First-principles data

Ti5Ru4Cu (P4/m), neutral Ru vacancy, 30-atom cell by DFT-HSE06 → density of states N(E) averaged over approximately EF ± 0.4 eV 0.470 states/eV per atom
PtZn7 (Fm-3m), Ga substituting for Pt, 1 in 4 by DFT-r2SCAN → density of states N(E) averaged over approximately EF ± 0.4 eV 0.284 states/eV per atom
Ge3 Si3 Ta2 W1 (No. 5), V_{Ta}^0, periodic cell with 27 atoms by DFT-r2SCAN → density of states N(E) averaged over approximately EF ± 0.4 eV 0.280 states/eV per atom
Al1 Cu5 P1 (No. 123), Se_{P}, 1 of 4 replaced by DFT-HSE06 → density of states N(E) averaged over approximately EF ± 0.4 eV 0.229 states/eV per atom
Cu2SnTe3 (Cm), Pt substituting for Sn, 1 in 5 by r²SCAN+SOC → density of states N(E) averaged over approximately EF ± 0.4 eV 0.309 states/eV per atom
Cu2 Rh1 Ta1 (No. 119), Rh_{Cu}^0 (site 1 of 2), periodic cell with 36 atoms by DFT-HSE06 → density of states N(E) averaged over approximately EF ± 0.4 eV 0.337 states/eV per atom
Co1 Nb2 Rh1 (No. 123), V_{Nb}^0, periodic cell with 32 atoms by DFT (LDA) → density of states N(E) averaged over approximately EF ± 0.4 eV 0.999 states/eV per atom
Al1 Ga1 Ti1 (No. 141) by DFT-r2SCAN → density of states N(E) averaged over approximately EF ± 0.4 eV 0.413 states/eV per atom
G-phase MnAl12, Nb_{Mn}, 1 of 4 replaced by DFT-r2SCAN → density of states N(E) averaged over approximately EF ± 0.4 eV 0.309 states/eV per atom
S2 Se6 Sn3 Ta1 (No. 156) by DFT-r2SCAN → density of states N(E) averaged over approximately EF ± 0.4 eV 0.206 states/eV per atom
Fe1 Ni1 (No. 160), Pt_{Ni} (site 3 of 4), 25% Pt-doped by DFT (LDA) → density of states N(E) averaged over approximately EF ± 0.4 eV 1.253 states/eV per atom, degree of spin polarisation around EF -39.41 %, total magnetization of the cell 12.43 μ_B, maximum site-projected spin moment 2.617 μ_B
C6 Hf1 Ta5 (No. 164), V_{C}^0 (site 2 of 3), periodic cell with 48 atoms by DFT-r2SCAN → density of states N(E) averaged over approximately EF ± 0.4 eV 0.292 states/eV per atom